DFT results

Q: What does DFT-r2SCAN give for triclinic MgMn₂NbO₆ (space group P1)?
A: The calculated electronic band gap is 0.98 eV.

Q: What does DFT-HSE06 give for monoclinic Ge₄Pt₂Ta₃Zr (space group Cm) (+0.5% uniaxial deformation along [001])?
A: The calculated electronic band gap is 0.00 eV.